DFT results

DFT (r2SCAN) predicts that TiZnInGa (Pmmm) has an average Bader charge of Ti of 1.15 e, an average Bader charge of Zn of -0.31 e, an average Bader charge of In of -0.29 e and an average Bader charge of Ga of -0.55 e.
DFT (r2SCAN) gives Y$_{3}$Sb$_{5}$O$_{12}$ (I$\bar{4}$3m) an average Bader charge of Y of 2.29 e, an average Bader charge of Sb of 1.90 e and an average Bader charge of O of -1.36 e.
DFT (r2SCAN) gives Ba$_{2}$ZnSbO$_{6}$ (R$\bar{3}$m) an average Bader charge of Ba of 1.62 e, an average Bader charge of Zn of 1.45 e, an average Bader charge of Sb of 2.97 e and an average Bader charge of O of -1.28 e.
r2SCAN+rVV10 gives C$_{2}$O$_{2}$N$_{2}$Br$_{2}$ (P2$_{1}$2$_{1}$2$_{1}$) an average Bader charge of C of 0.58 e, an average Bader charge of O of -0.41 e, an average Bader charge of N of -0.28 e and an average Bader charge of Br of 0.12 e.